At the DFT-r2SCAN level, bulk Ge (Fd-3m) containing P_Ge defects at a site fraction of 0.781% (3.4×10²⁰ cm⁻³) (non-SOC calculation, ordered array of neutral impurities, host at its undoped r2SCAN lattice constants, conduction band edge defined at L) (remark: not checked against measurements) shows a band velocity relative to the undoped band's (corrected for the array's band folding, at the Fermi surface) of 0.98, a spectral weight kept by the unfolded band (at the Fermi surface) of 95 %, a share of the band on P (at the Fermi surface) of 5.1 % and a share of the band on the replaced atom before doping (at the Fermi surface) of 0.8 %. At the HSE06+rVV10 on r²SCAN+rVV10 geometries level, single Na atom on free-standing monolayer 1H-MoS$_2$ with a V_MoS3 vacancy complex (one Mo and three neighbouring S, cut from the upper face) (remark: the same calculation in r2SCAN+rVV10 missed its lab check) shows a binding energy (at its deepest site, against the free atom, positive if bound) of 2.52 eV, an energy relative to the free atom (at the transition state for passing through) of -0.94 eV, an energy relative to an adatom on the pristine sheet (at its deepest site) of -1.06 eV and an energy relative to an adatom on the pristine sheet (at the transition state for passing through) of 0.52 eV. According to DFT-r2SCAN, (Ca, Hf)-codoped w-GaN with Ca on 4.17% and Hf on 4.17% of cation sites (cell and ions relaxed to zero stress, single Ga$_{44}$Ca$_2$Hf$_2$N$_{48}$ SQS cell) (remark: not checked against measurements) has a longitudinal sound speed along c at open circuit of 7.52 km/s. At the DFT-HSE06 level, a vacancy of Si next to interstitial Li in diamond cubic Si (Fd-3m) (net spin 2 μB at charge +1 and 3 μB at charge 0) (remark: the spin is unsure) shows a mass-weighted displacement ΔQ between the charge states (+1/0) of 2.86 amu^½ Å and a largest displacement of an atom between the charge states (+1/0) of 0.68 Å. At the r²SCAN+rVV10 on r²SCAN geometries level, an added ruthenium atom in borosilicate glass with B:Si = 4:15 (charge q = +1, average of all cells) (remark: not checked against measurements; the glass is a bond-switching model) shows a barrier to migrate 10 Å from its lowest site of 0.47 eV. At the harmonic transition-state theory on r²SCAN+rVV10//rev-vdW-DF2 level, MoCl$_5$* → MoCl$_4$* + Cl* on Mo(110) precovered with 5.3 Cl/nm² (supercell area of 1.12 nm²) (remark: the same calculation in rev-vdW-DF2 missed its lab check on clean surfaces' barriers; the layer rearranges into a higher form than its reference, and a lower one may exist; the barrier may be too low, as DFT didn't follow the whole path) shows a log10 of the reaction probability per collision from the gas (300 °C, if the layer doesn't block it) of 0.0. At the rev-vdW-DF2 level, the band of the umbrella of CH3 bonded to C (one mode per cell) at the reacting site after the step O-H* + Si(nPr)Cl3 → O-Si(nPr)Cl2* + HCl on amorphous SiO$_2$ with 4.1 OH/nm² (1.5 nm² surface cell) (remark: such values missed their lab check in r2SCAN+rVV10; one small patch, and a learned potential made the glass; the product may have lower forms) shows a harmonic wavenumber of 1362 cm-1. At the HSE06 + transition-state theory with a kT/h prefactor level, a Si DB (back bonds: 2 Ge, 1 Si) near the HfO$_2$/SiO$_2$/Si$_{0.75}$Ge$_{0.25}$(001) interface (Si$_{0.75}$Ge$_{0.25}$ pseudomorphic to Si) (0.6 Å into the Si0.75Ge0.25 from interface 4, the lower (001) face of Si0.75Ge0.25 against SiO2, total charge 0, reaction: Si-H + NH3 → Si-NH2 + H2) (remark: one path at one site in one model; the bonds that change differ from those named; an end point may not be fully relaxed; more than one step, with one saddle converged; not checked against measurements) shows a log10 of the zero-point-corrected forward rate per second (at 125 °C) of -1.3 and a log10 of the zero-point-corrected forward rate per second (at 400 °C) of 4.8. According to HSE06 on r²SCAN geometries, a Zn atom (bonded to 4 O at 1.93 to 2.01 Å) (the lower in coupling of 2 such) in amorphous In-Ga-Zn oxide (In:Ga:Zn = 5:1:6) (defect-free, quenched sample 1) (remark: such values missed their lab check; a learned potential made the glass) has a quadrupole coupling C_Q of ⁶⁷Zn of -11.4 MHz. At the DD-r²SCAN level, a vacancy on the B sublattice in cubic BAs (F$\bar{4}$3m) (total magnetic moment 1 μB for q = -2 and 0 μB for q = -3) (remark: such values missed their lab check) shows an emission width at 0 K (electron capture at charge -2) of 0.13 eV. At the ωB97M-V//ωB97X-D3(BJ) level, the gas-phase ion-pair formation e⁻ + SiF3(OPh) → SiF2(OPh)⁺ + F⁻ + e⁻ (remark: not checked against measurements) shows a thermochemical threshold energy at 0 K of 11.45 eV. According to r²SCAN+rVV10, the (10$\bar{1}$0) 180° domain wall in wurtzite Al$_{0.333}$Ga$_{0.667}$N (zigzag-type IDB*, one random solid-solution snapshot, N = 216 sites) has a lattice constant a (of a single domain) of 3.151 Å and a lattice constant c (of a single domain) of 5.115 Å. At the PBEsol ΔSCF on r²SCAN+rVV10 geometries level, a surface Ta atom (bonded to 5 N and H, and to C of the adsorbate; 0.7 Å below the adsorbate-free surface's top heavy atom; one of 2 alike) beside intact adsorbed AlMe3 on distorted cubic TaN(100) without adsorbates (adsorption density 0.65 nm⁻²) (remark: its lab check passed, but had no case like this; the thin slab distorts; the surface is metastable, as it has a lower form; the slab is probably too thin, so it may be 0.4 eV off; its calibration, in a metal, may not carry over) shows a core-level Ta 4f7/2 binding energy (from the Fermi level, calibrated to one measured line) of 23.77 eV. According to DFT-HSE06, interstitial H in amorphous Ga-Zn oxide (Ga:Zn = 1:5) (150-atom sample no. 6) (remark: a learned potential made the glass; the activation energy is too high, to judge by measurements) has a long-range migration barrier from the deepest site (charge +1) of 1.42 eV. At the HSE06 on r²SCAN+rVV10 geometries level, an antipolar o-HfO$_2$ (100) film (Pbca, freestanding, 6 cation layers thick) (indexed using lattice constants 10.0 × 5.2 × 5.0 Å, double-sided O adsorption as peroxo species, +1 O per face per lateral cell of 26 Å²) (remark: not checked against measurements) shows a surface energy (mean of both faces, relative to the crystal and free O2 at 0 K) of 2.10 J/m2, an energy relative to the bulk monoclinic (P21/c) phase and free O2 at 0 K of 631.8 meV per cation, an energy of the crystal that it was cut from relative to the bulk monoclinic (P21/c) phase of 57.8 meV per cation, an energy change from the bare film (per O added as a peroxide, taking up O2, negative if favorable) of 0.242 eV, a magnitude of the difference between its faces' vacuum levels of 0.00 eV and a change in ionisation energy from the bare film (from the bulk band edge, mean of both faces) of -0.02 eV. According to r²SCAN + a wind-force scattering model, the hop of a host Cu atom into an adjacent Cu vacancy in CuAl$_2$ intermetallic (I4/mcm) (jump distance 4.24 Å, fractional displacement (-0.5, -0.5, 0)) (remark: this method missed its lab check; the jump passes through an intermediate minimum) has an electron-wind coefficient K, the wind's effective charge times the resistivity (negative if pushed along the electron flow) (current along the jump) of -111 μΩ cm. At the PBE0-D3(BJ)/SMD//B3LYP-D4 with no outer waters and a literature proton hydration energy level, TaO(OH)$_3$(H$_2$O)$_2$(aq) + H⁺ + HCO$_3$⁻ = Ta(HCO$_3$)(OH)$_4$(H$_2$O)(aq) + H$_2$O (ligand, in any protonation state: carbonate) (remark: not checked against measurements, and ωB97M-V/SMD's mean absolute error on binding constants is 8.1 log units) shows a log10 of the equilibrium constant at 25 °C of 9.4. According to a collision-limit estimate on PBE0-D3(BJ), the gas-phase reaction Pd(hfac)2 → Pd(hfac) + hfac (hfac: hexafluoroacetylacetonato) (remark: not checked against measurements; the functionals disagree widely) has a log10 of an upper bound on the high-pressure rate constant in s⁻¹ (200 °C) of -14.7, a log10 of an upper bound on the high-pressure rate constant in s⁻¹ (300 °C) of -8.1 and a log10 of an upper bound on the high-pressure rate constant in s⁻¹ (400 °C) of -3.5. At the DFT-HSE06 level, Se_ad on free-standing ML 2H-WSe$_2$ at 2% tensile biaxial strain (remark: such sites, shapes and spins missed their lab check) shows a net spin moment (charge 0) of 0.0 μB. According to LAK + Boltzmann transport with a constant mean free path, ScRu3C (Pm-3m) (r2SCAN structure) (remark: not checked against measurements) has a transverse orbital magnetoresistance Δρ/ρ (averaged over three axes, with field times mean free path at 100 T nm) of 0.51 %, a transverse orbital magnetoresistance Δρ/ρ (averaged over three axes, with field times mean free path at 1000 T nm) of 26 %, a longitudinal orbital magnetoresistance Δρ/ρ (averaged over three axes, with field times mean free path at 100 T nm) of 0.041 % and a longitudinal orbital magnetoresistance Δρ/ρ (averaged over three axes, with field times mean free path at 1000 T nm) of 0.83 %. At the PBEsol ΔSCF on r²SCAN+rVV10 geometries level, a surface W atom (bonded to 10 W, and to Ti of the adsorbate; 0.1 Å below the adsorbate-free surface's top heavy atom; W-W 2.63 to 3.27 Å, W-adsorbate Ti 3.26 Å) beside the adsorbed product of the step Ti(NMe2)4 → Ti(NMe2)3* + NMe2* on clean W(110) surface (adsorption density 0.88 nm⁻²) (remark: its lab check passed, but had no case like this; the product may have lower forms) shows a core-level W 4f7/2 binding energy (from the Fermi level, calibrated to one measured line) of 31.04 eV and a core-level W 4f7/2 binding-energy shift (relative to the substrate's own line) of -0.35 eV. At the DD-r²SCAN level, interstitial H in zinc-blende SiGe (F-43m) (an ordered alloy, net spin 1 μB at charge 0 and 0 μB at charge -1) (remark: one charge is never the lowest (negative U); such values missed their lab check) shows an emission width at 0 K (electron capture at charge 0) of 0.11 eV. At the LAK on r²SCAN geometries level, InGaZnO4 (R3m) with Ti on 6.25% of the Zn sites (7.7×10²⁰ cm⁻³) (crystal with Ga and Zn in separate layers, periodic array of neutral dopants, at the undoped r2SCAN lattice, no spin-orbit coupling) (remark: not checked against measurements) shows a mean energy of the second-lowest Ti d level in the conduction band (above the valence band edge) of 3.70 eV, a bottom of the second-lowest Ti d level in the conduction band (above the valence band edge) of 3.61 eV, a top of the second-lowest Ti d level in the conduction band (above the valence band edge) of 3.76 eV, a filling of the second-lowest Ti d level in the conduction band of 0.0 % and a share on Ti of the second-lowest Ti d level in the conduction band of 71 %. According to HISS, Si on N's site in beta-Si3N4 (P63/m) (on the N site with 3 Si neighbours at a mean 1.73 Å, net spin 0 μB at charge +1 and 1 μB at charge 0) (remark: one charge is never the lowest (negative U)) has a mass-weighted displacement ΔQ between the charge states (+1/0) of 3.51 amu^½ Å and a largest displacement of an atom between the charge states (+1/0) of 0.56 Å.